bare Ir(111), surface Ir atom (bonded to 9 Ir, and to N of the adsorbate; 0.1 Å above the adsorbate-free surface's top heavy atom) beside reacted SiH2(NEt2)2 (split into C8H20N2Si (on Ir) and 2 × H (on Ir)), coverage 0.63 per nm² / PBEsol ΔSCF on r2SCAN+rVV10 geometries (remark: its lab check passed, but had no case like this; other products may be lower) / Ir 4f7/2 core-level binding energy (CLBE, Fermi-level reference, aligned to one measured peak) 60.64 eV / Ir 4f7/2 binding energy shift relative to the substrate peak -0.17 eV